LiCoH3 (space group Pm-3m) | DFT (r2SCAN) | bulk elastic modulus: 95 GPa
Ba2Sc5Pt4Sb5S2 (space group I-4m2, no. 119) | DFT (r2SCAN) | bulk elastic modulus: 80 GPa
RaGe4O9 (space group P-6c2, no. 188) | DFT (r2SCAN) | bulk elastic modulus: 117 GPa
Co2GaGe (space group Fm-3m, no. 225) | DFT (r2SCAN) | bulk elastic modulus: 183 GPa
TiO2 (space group Cmce, no. 64) | DFT (r2SCAN) | bulk elastic modulus: 198 GPa [experimental value: TiO2 (rutile, P42/mnm): bulk modulus = 215 GPa]
Be2SnSiAs4 (space group Pc, no. 7) | r²SCAN+rVV10 | bulk elastic modulus: 77 GPa
Pr23Mg4Pt7 (space group P63mc) | DFT (r2SCAN) | bulk elastic modulus: 51 GPa
Y2Mg10CuSi (space group P4/nmm, no. 129) | DFT (r2SCAN) | bulk elastic modulus: 50 GPa